First-principles data

HSE06 run on TiSiC2 (P6_3mc), (11-20) facet, 8.1 Å slab finished: valence band maximum below the vacuum level = 4.69 eV
PBE+D3 run on stishovite (SiO2) (P4_2/mnm), (110) facet, 11.9 Å slab finished: valence band maximum below the vacuum level = 7.97 eV [measured: SiO2 (amorphous): ionisation energy 9.4 eV]
HSE06@PBE run on corundum-type Ga2O3, (0001) facet, 4.5 Å slab finished: valence band maximum below the vacuum level = 7.47 eV
LDA run on GeSiO4 (I4_1md), (110) facet, 4.3 Å slab finished: valence band maximum below the vacuum level = 8.97 eV
PBEsol run on cubic Mg2Ge, (111) facet, 3.7 Å slab finished: valence band maximum below the vacuum level = 3.54 eV
LDA run on Mg2Ge3O8, (100) thin film, approximately 10 Å thick, indexed in the unit cell of the ordered structure (remark: doubtful: the cell isn't fully relaxed) finished: valence band maximum below the vacuum level = 5.65 eV
RPBE run on theta-Al2O3, (100) facet, 17.4 Å slab finished: valence band maximum below the vacuum level = 6.69 eV
PW91 run on CaMg2Bi2 (P-3m1), (0001) facet, 7.6 Å slab finished: valence band maximum below the vacuum level = 3.52 eV